We ran HSE06 on Hg2MoO4 (P2/c) and found that its calculated band gap is 3.66 eV.
When F<sub>4</sub>Mo (Fdd2, no. 43) (temperature: 300) is calculated with Boltzmann equation in PET-OMat, on a structure that the potential relaxed and DFT didn't, the mean lattice thermal conductivity at 300 K by the Boltzmann equation in a learned potential is 2.92 W/(m K), the lattice thermal conductivity in its best direction at 300 K by the Boltzmann equation in a learned potential is 3.62 W/(m K), the lattice thermal conductivity in its worst direction at 300 K by the Boltzmann equation in a learned potential is 1.55 W/(m K), the ratio of the best direction's lattice thermal conductivity to the worst's at 300 K by the Boltzmann equation in a learned potential is 2.34, the mean lattice thermal conductivity with one isotope of each element at 300 K by the Boltzmann equation in a learned potential is 2.93 W/(m K) and the mean width of the phonons, as a share of their frequency, at 300 K by the Boltzmann equation in a learned potential is 3.47 %.